Computed values

ZrWNb₂ (space group Fm3̄m, cubic) | PBEsol | volume: 17.7 Å³ per atom
ZrTi₂Ag (space group P4/mmm, tetragonal) | EAM (force field) | volume: 19.2 Å³ per atom
CaZnTa2N2O4 (space group I-42m) | r2SCAN+D3(BJ) | volume: 11.6 Å³ per atom
Lu₂HfO₅ (space group C2/c, monoclinic) | PBEsol (remark: without LO-TO splitting) | highest zone-center phonon frequency: 709 cm⁻¹